Simulation summary

Mn1 N1 Nb1 (I41md), +2% biaxial strain in the (001) plane, other dimensions held | DFT (PBEsol) | density of states within about 0.2 eV of the Fermi energy: 0.639 states/eV per atom | maximum site-projected spin moment: 2.207 μ_B | E_strain: 15.38 meV per atom | mean in-plane stress σ∥ (positive = tensile): 10.37 GPa
Ge1 O6 Sn1 Zn2 (R3) | rigid-ion Morse (force field) | average volume per atom: 10.4 A^3/atom
Cu2 F6 K1 Rb1 (Fm-3m) | PET-OMat-S (machine-learned potential) | longitudinal acoustic velocity (polycrystalline average): 5.083 km s⁻¹ | transverse wave speed cT in a polycrystalline solid: 2.689 km s⁻¹ | Debye temperature derived from elastic moduli: 372.6 K
C3 Mo1 N3 Nb5 (P3m1) | DFT (PBEsol) | density of states within about 0.4 eV of the Fermi energy: 0.433 states/eV per atom